First-principles data

When the (01-15) surface of Fe3Co3Si2 (R3m) is calculated with r2SCAN, the surface energy γ is 2.58 J/m².
We ran r2SCAN+rVV10 on the Nb2Te (001) surface (No. 129) and found that its work function is 3.92 eV.
We ran r2SCAN with the gap of HSE06, with independent particles on Na4Sr2TiAs4 (Cmc21) and found that its maximum principal long-wavelength index of refraction is 2.66 and its single-oscillator energy E0 is 3.9 eV.
We ran anisotropic Eliashberg theory in r2SCAN on MoPd7 (C2/m) (spin-orbit: if heavy) and found that its Tc (anisotropic Eliashberg, r2SCAN, any SOC correction included) is 0.0 K.
When MgGa2Te2Se2 (C2) is calculated with HSE06, the formation enthalpy is -0.76 eV atom⁻¹.
When the Pt2K (311) surface (No. 227) is calculated with r2SCAN, the surface energy γ is 1.05 J/m².
When Pt8Nd2Si (No. 38) is calculated with r2SCAN, the average volume per atom is 18.4 Å³ per atom.
When SnPd2BaAs (No. 129) is calculated with r2SCAN, the net magnetization is 0.00 μ_B/atom.
When Mg3Hg2Se5 (I-4m2) is calculated with HSE06, the maximum directional lattice thermal conductivity κ_lat at room temperature (BTE with HSE06 force constants) is 2.26 W m-1 K-1.
We ran HSE06 on CrAgRb2Cl6 (No. 225) and found that its calculated band gap Eg is 3.02 eV.
We ran r2SCAN on ordered Sr0.5Ca0.5PbO3 (No. 26) and found that its formation enthalpy is -1.93 eV atom⁻¹.
When zinc-blende GaP (No. 216) (carriers: holes) is calculated with full matrix elements in PBEsol, on HSE06's bands, the hole mobility calculated with full matrix elements is 260 cm²/Vs.
We ran r2SCAN on C1b PtMnSb and found that its bulk elastic modulus is 118 GPa.
We ran r2SCAN on the TlICl4 (001) surface (No. 140) and found that its ionization energy is 7.23 eV.
When Y5Cd4Al (P4/mmm) is calculated with r2SCAN, the current spin polarisation (positive for majority spin) is 0.00 %, the lowest plasma frequency ωp along any direction is 2.49 eV, the largest plasma energy ħω_p along any direction is 3.48 eV, the resistivity scaling figure of merit ρ0 × λ is 20.1 10⁻¹⁶ Ω m², the ρλ figure of merit along the optimum axis is 16.5 10⁻¹⁶ Ω m² and the ρλ figure of merit along the least favorable axis is 36.1 10⁻¹⁶ Ω m².
We ran r2SCAN+rVV10 on YNaP4O12 (No. 9) and found that its calculated smallest direct band-gap energy Eg,dir is 6.17 eV.